Computed values

At the PBEsol level, Ga2LiPd (Fm-3m) shows a DOS within ~0.2 eV of EF of 0.226 states/eV per atom, a ⟨vF⟩ of 10.65 10⁵ m/s, an arithmetic mean of the Voigt and Reuss shear moduli of 33.32 GPa, a VRH Young's modulus of 89.87 GPa, a C11 of 111.9 GPa and a C12 of 92.42 GPa. According to LAK, ThCr2Si2-type Co2ScSi2 has a DOS within ~0.2 eV of EF of 0.362 states/eV per atom. At the PBEsol level, OSn2 (P-3m1) shows a DOS within ~0.2 eV of EF of 0.431 states/eV per atom, a ⟨vF⟩ of 9.191 10⁵ m/s, an intraband plasma frequency ωp (isotropic average) of 7.731 eV, a ħω_p,ab of 8.416 eV, a c-axis Drude plasma frequency of 6.136 eV and a direction-averaged ρλ of 8.672 10⁻¹⁶ Ω m². According to PBEsol, anti-rutile NTi2 has a DOS within ~0.2 eV of EF of 0.476 states/eV per atom, an intraband plasma frequency ωp (isotropic average) of 3.916 eV, a ħω_p,ab of 3.214 eV, a c-axis Drude plasma frequency of 5.033 eV, a direction-averaged ρλ of 12.62 10⁻¹⁶ Ω m² and a resistivity–mean free path product in the basal plane of 19.09 10⁻¹⁶ Ω m². According to LDA, HfTiN2 (P-6m2) has a DOS within ~0.2 eV of EF of 0.253 states/eV per atom and a ⟨vF⟩ of 5.258 10⁵ m/s. According to optB88-vdW, CaSn (Cmcm) (on the lattice of BaSn) has a DOS within ~0.2 eV of EF of 0.514 states/eV per atom and a ⟨vF⟩ of 4.039 10⁵ m/s. At the r2SCAN level, TaW3 (Pm-3m) shows a DOS within ~0.2 eV of EF of 1.289 states/eV per atom, a ⟨vF⟩ of 3.622 10⁵ m/s, an intraband plasma frequency ωp (isotropic average) of 6.788 eV and a direction-averaged ρλ of 5.565 10⁻¹⁶ Ω m². At the PBEsol level, AlB2-type B2Mo (under an applied pressure of 12 GPa) shows a DOS within ~0.2 eV of EF of 0.463 states/eV per atom, a ⟨vF⟩ of 6.841 10⁵ m/s, an intraband plasma frequency ωp (isotropic average) of 8.637 eV, a ħω_p,ab of 8.239 eV, a c-axis Drude plasma frequency of 9.383 eV and a direction-averaged ρλ of 5.004 10⁻¹⁶ Ω m².